Simulation summary

Calculations on orthorhombic MoPd$_{4}$Ag intermetallic [Pmmm] (+2.4% equibiaxial strain in (010)) with EAM (force field) yield a cell volume per atom of 15.7 Å^3/atom. With MS0, we obtain for cubic titanium niobium fluoride (TiNbF$_{6}$) [Fm$\bar{3}$m] (remark: doubtful) a highest spin magnetic moment among all atomic sites of 1.513 Bohr magnetons.